First-principles data

Formula & Space group & Theory & Result \\
\hline
C$_{11}$H$_{14}$N$_{2}$O$_{6}$S & P2$_{1}$ & r2SCAN + SOC & valence spin splitting 0.00 meV; conduction spin splitting 0.00 meV \\
Ge1 Sb2 Sr2 & P2$_{1}$/c & r2SCAN + SOC & valence spin splitting 0.00 meV; valence spin splitting coefficient α 0.00 eV Å; conduction spin splitting 0.00 meV; conduction spin splitting coefficient α 0.00 eV Å \\
potassium indium sulfide (KIn$_{5}$S$_{8}$) & C2/m & r2SCAN + SOC & valence spin splitting 0.00 meV; valence spin splitting coefficient α 0.00 eV Å; conduction spin splitting 0.00 meV; conduction spin splitting coefficient α 0.00 eV Å \\
Na1 P1 Pd1 Se4 & I4/mcm & r2SCAN + SOC & valence spin splitting 0.00 meV; valence spin splitting coefficient α 0.00 eV Å; conduction spin splitting 0.00 meV; conduction spin splitting coefficient α 0.00 eV Å \\
barium copper fluoride (BaCuF$_{5}$) & Immm & r2SCAN + SOC & valence spin splitting 0.00 meV; valence spin splitting coefficient α 0.00 eV Å; conduction spin splitting 0.00 meV; conduction spin splitting coefficient α 0.00 eV Å \\
C$_{4}$H$_{7}$AsO$_{2}$S$_{2}$ & Fdd2 & r2SCAN + SOC & valence spin splitting 0.00 meV; conduction spin splitting 1 meV \\
C3 Na3 O9 Y1 & Ama2 & r2SCAN + SOC & valence spin splitting 0.00 meV; conduction spin splitting 0.00 meV \\
Ag2 Br2 Cs1 F1 & P2$_{1}$/m & r2SCAN + SOC & valence spin splitting 0.00 meV; valence spin splitting coefficient α 0.00 eV Å; conduction spin splitting 0.00 meV; conduction spin splitting coefficient α 0.00 eV Å \\
NH4I & P4/nmm & r2SCAN + SOC & valence spin splitting 0.00 meV; valence spin splitting coefficient α 0.00 eV Å; conduction spin splitting 0.00 meV; conduction spin splitting coefficient α 0.00 eV Å \\
rubidium sodium vanadium sulfide (Rb$_{2}$NaVS$_{4}$) & Fddd & r2SCAN + SOC & valence spin splitting 0.00 meV; valence spin splitting coefficient α 0.00 eV Å; conduction spin splitting 0.00 meV; conduction spin splitting coefficient α 0.00 eV Å \\
Na4Sr2GeP4 & Cc & r2SCAN + SOC & valence spin splitting 0.00 meV; valence spin splitting coefficient α 0.07 eV Å; conduction spin splitting 0.00 meV \\
As1 H1 Na1 Rb1 & P3m1 & r2SCAN + SOC & valence spin splitting 0.00 meV; conduction spin splitting 0.00 meV; conduction spin splitting coefficient α 0.09 eV Å \\
C$_{20}$H$_{17}$N$_{3}$ & P2$_{1}$ & r2SCAN + SOC & valence spin splitting 0.00 meV; conduction spin splitting 0.00 meV \\
C14H19N3O3 & P-1 & r2SCAN + SOC & valence spin splitting 0.00 meV; valence spin splitting coefficient α 0.00 eV Å; conduction spin splitting 0.00 meV; conduction spin splitting coefficient α 0.00 eV Å \\
cesium lead indium chloride (CsPbInCl$_{6}$) & P312 & r2SCAN + SOC & valence spin splitting 19 meV; conduction spin splitting 0.00 meV \\
silver titanium sulfide (Ag$_{8}$TiS$_{6}$) & Pmn2$_{1}$ & r2SCAN + SOC & valence spin splitting 51 meV; conduction spin splitting 0.00 meV \\